DFT results

* Hf8C3N4 in C2/m, point defect Si_C (site 1 of 2), 1 in 6: r²SCAN a-axis length 9.233 Å, b 9.255 Å, length of lattice vector c 6.512 Å, mean dopant-site bond length (CN = 6) 2.434 Å, change in average atomic volume 3.528 %
* Fe3Co2Pt4Ni in Pmm2, point defect Pd_Pt (next to 8 Fe, 1 Ni and 3 Pt), 1 in 16: PBEsol a-axis length 2.647 Å, b 3.661 Å, length of lattice vector c 13.15 Å, mean dopant-site bond length (CN = 12) 2.636 Å, change in average atomic volume -0.082 %